Formula, Space group, Case, Theory, Remark, Result
InSb(110)/CuInTe2(110) heterostructure, -, -, r2SCAN+rVV10 with HSE06 band edges, -, valence offset (film less substrate) 0.384 eV; conduction offset (film less substrate) -0.358 eV
"KBr(100)/SnO2(100) heterostructure, fit 2", -, -, r2SCAN+rVV10 with HSE06 band edges, -, valence offset (film less substrate) 0.379 eV; conduction offset (film less substrate) 3.04 eV
Rh(111)/Ti3AlC2(0001) stack, -, -, r2SCAN+rVV10, -, work of separation 5.90 J/m²; shortest distance across 2.40 Å; contact potential 0.434 eV
YTaN2, "Pnma, orthorhombic", (102) facet, DFT (r2SCAN), -, work function 2.50 eV
"C2/c CaAl4O7(100) on P6322 BaAl2O4(10-10), fit 2", -, -, r2SCAN+rVV10 with HSE06 band edges, -, valence offset (film less substrate) 0.562 eV; conduction offset (film less substrate) 0.807 eV
interface of Si0.65625Ge0.21875Sn0.125 with Ge (substrate: Si0.65625Ge0.21875Sn0.125(001)), -, -, HSE06 + SOC, -, electron barrier from the first layer into the second 0.287 eV; hole barrier from the first layer into the second -0.374 eV; calculated first layer's gap 0.797 eV; calculated second layer's gap 0.710 eV
"HgF2(110)/tetragonal BaTiO3(100) heterostructure, fit 3", -, -, r2SCAN+rVV10 with HSE06 band edges, -, valence offset (film less substrate) -0.890 eV; conduction offset (film less substrate) -1.69 eV
amorphous SiO2/HfO2 with an oxide layer of 50% Gd and 50% Sn, -, -, DFT (r2SCAN), a learned potential made the glass, threshold shift -0.133 V; added thickness 2.68 Å; energy per cation from its crystalline oxide 0.249 eV
Nb3Au(111)/hexagonal La(0001) stack, -, -, r2SCAN+rVV10, -, work of separation 2.91 J/m²; shortest distance across 2.95 Å; contact potential 0.723 eV
YP(100)/BAs(110) stack, -, -, r2SCAN+rVV10, this method failed a lab check: work of separation, work of separation 0.556 J/m²
MgBr2(0001)/NaHoS2(0001) stack, -, -, r2SCAN+rVV10, -, work of separation 0.240 J/m²; shortest distance across 3.21 Å; interface dipole 0.213 eV
SrTa2O6(001)/CuInS2(110) stack, -, -, r2SCAN+rVV10, -, work of separation 0.545 J/m²; shortest distance across 2.20 Å; interface dipole -1.36 eV